Simulation summary

At the r2SCAN level, trigonal PtFeF6 [P-31c, No. 163] shows a crystal density of 6.113 g/cm^3, a ⟨dNN⟩ of 1.960 angstrom, a cell parameter a of 4.947 angstrom, a lattice parameter c of 9.355 angstrom and a mean bond length between the Fe site and its 6 nearest neighbours of 1.951 angstrom.
At the r2SCAN level, hexagonal AlW4GeC2 [P-6m2, No. 187] shows a crystal density of 13.42 g/cm^3, a ⟨dNN⟩ of 2.275 angstrom, a cell parameter a of 3.075 angstrom, a lattice parameter c of 12.98 angstrom and a mean bond length between the W site and its 3 nearest neighbours of 2.125 angstrom.